Computed values

cubic boron phosphide (Fm-3m, #225) / r2SCAN meta-GGA (remark: doubtful: it includes the strain energy of another functional's geometry) / energy difference ΔE with respect to the zincblende phase 1228 meV/atom
hexagonal aluminum nitride (P-6m2, #187) / DFT (PBE) / energy difference ΔE with respect to the zincblende phase 801.8 meV/atom